DFT results

At the r2SCAN meta-GGA level, Mg9 P20 Pd1 Si10 (space group No. 82) shows a magnetic moment of 0.00 μB/atom.
According to r2SCAN+rVV10, Ba2GeSi (space group Amm2) has a magnetic moment of 0.00 μB/atom.
At the HSE06 hybrid DFT level, chalcopyrite CaGeN2 shows a magnetic moment of 0.00 μB/atom.
At the r2SCAN meta-GGA level, C3 Hf4 O1 (space group No. 65) shows a magnetic moment of 0.00 μB/atom.
According to r2SCAN meta-GGA, Cu1 In1 O6 Si2 (space group No. 15) has a magnetic moment of 0.00 μB/atom.
According to r2SCAN+rVV10, pyrochlore In2Ru2O7 (remark: the magnetic order is undecided) has a magnetic moment of 0.00 μB/atom.
At the r2SCAN+U level, calcium manganite (space group No. 167) shows a magnetic moment of 0.00 μB/atom.
According to r2SCAN meta-GGA, CsLaTa2O7 (space group Pmc21) has a magnetic moment of 0.00 μB/atom.